{"compound": "HF2⁻ attack, with NH4⁺, on the Si-Si bond of Si(OH)2-Si in water, at an edge site of a ten-atom Si cluster capped with H that models a Si(100) surface", "system": "associative mechanism, 3 additional explicit waters, preformed etchant complex at 1 mol/L", "method": "PBE0-D3(BJ)/SMD//B3LYP-D4", "remark": "this method missed its lab check", "activation free energy at 25 °C (largest rise from the reactants or any earlier minimum) [kJ mol⁻¹]": 55.0, "base-10 logarithm of the per-bond Eyring rate in s⁻¹ at 25 °C and a pre-associated etchant concentration of 1 mol L⁻¹": 3.2}
{"compound": "hydrolysis of the In–O bond in the In2O3 cluster model InF2(H2O)-OIn(OH)2(H2O) by H2O in aqueous solution", "system": "+3 explicit H2O, pure H2O, hydrolysis", "method": "PBE0-D3(BJ)/SMD//B3LYP-D4", "remark": "this method missed its lab check; the metal has fewer neighbors than in many solids, so may react far more easily than its film; the metal may hold too few waters; ωB97M-V's barriers on metals are below measured ones; forms with a further bridge, which can be much lower, were left out", "activation free energy at 25 °C (largest rise from the reactants or any earlier minimum) [kJ mol⁻¹]": 37.3, "log10 of the pseudo-first-order Eyring rate constant per bond in s⁻¹ at 25 °C in pure water": 6.3}
{"compound": "rupture of the Si–N bond of Si(NHSiH3)2(NH2)-NH2 (a molecular model of silicon nitride) by the OH⁻ anion together with the N(CH3)4⁺ cation in water", "system": "associative mechanism, 3 additional explicit waters, preformed etchant complex at 1 mol/L", "method": "PBE0-D3(BJ)/SMD//B3LYP-D4", "remark": "this method missed its lab check; ωB97M-V's Si-N barriers are far below those from measured etch rates", "activation free energy at 25 °C (largest rise from the reactants or any earlier minimum) [kJ mol⁻¹]": 51.8, "base-10 logarithm of the per-bond Eyring rate in s⁻¹ at 25 °C and a pre-associated etchant concentration of 1 mol L⁻¹": 3.7}
{"compound": "oxidative attack of Br2 on the Al–P bond of the AlCl2(H2O)–PH2 cluster model of AlP in water", "system": "3 additional explicit water molecules, 1 M etchant, stepwise oxidation", "method": "ωB97M-V/SMD//B3LYP-D4", "remark": "this method missed its lab check; rough, as its top isn't a saddle; the metal has fewer neighbors than in many solids, so may react far more easily than its film; the metal may hold too few waters; ωB97M-V's barriers on metals are below measured ones", "activation free energy at 25 °C (largest rise from the reactants or any earlier minimum) [kJ mol⁻¹]": 4.1, "base-10 logarithm of the per-bond Eyring rate in s⁻¹ at 25 °C and an etchant concentration of 1 mol L⁻¹": 12.1}
{"compound": "the aqueous cleavage of the Si-O bond of Si(OH)3-OSiH3 (a cluster model of SiO2) by acid hydrolysis with H3O⁺", "system": "4 further explicit waters, etchant at 1 mol/L, associative path", "method": "r2SCAN-D4/SMD//B3LYP-D4", "remark": "this method missed its lab check; probably too high, as the hydronium must stay beside the bond", "activation free energy at 25 °C (largest rise from the reactants or any earlier minimum) [kJ mol⁻¹]": 76.7, "base-10 logarithm of the per-bond Eyring rate in s⁻¹ at 25 °C and an etchant concentration of 1 mol L⁻¹": -0.6}
{"compound": "the aqueous cleavage of the Zr-O bond of Zr(OH)3-OZr(OH)3 (a cluster model of ZrO2) by HF", "system": "4 further explicit waters, etchant at 1 mol/L, an alternative to the lowest path found, a path on which the metal first binds the new group", "method": "LC-ωPBE-D3(BJ)/SMD//B3LYP-D4", "remark": "this method missed its lab check; the metal has fewer neighbors than in many solids, so may react far more easily than its film; the metal may hold too few waters; ωB97M-V's barriers on metals are below measured ones; forms with a further bridge, which can be much lower, were left out", "activation free energy at 25 °C (largest rise from the reactants or any earlier minimum) [kJ mol⁻¹]": 52.3}
{"compound": "the aqueous cleavage of the Si-H bond of SiH2(NH2)-H (a cluster model of hydrogen-rich nitride or polysilazane) by HF", "system": "3 further explicit waters, etchant at 1 mol/L, an alternative to the lowest path found, associative path", "method": "ωB97M-V/C-PCM//B3LYP-D4", "remark": "this method missed its lab check", "activation free energy at 25 °C (largest rise from the reactants or any earlier minimum) [kJ mol⁻¹]": 116.1}
{"compound": "cleavage of the Ge–Si bond by aqueous F⁻ in the GeH2(SiH3)-SiH3 cluster model of SiGe", "system": "1 extra explicit H2O, 1 M etchant, direct path, no adduct", "method": "LC-ωPBE-D3(BJ)/SMD//B3LYP-D4", "remark": "this method missed its lab check; with so few waters the barrier may be far off; ωB97M-V's barriers for Ge and SiGe are far above those from measured etch rates", "activation free energy at 25 °C (largest rise from the reactants or any earlier minimum) [kJ mol⁻¹]": 149.9, "base-10 logarithm of the per-bond Eyring rate in s⁻¹ at 25 °C and an etchant concentration of 1 mol L⁻¹": -13.5}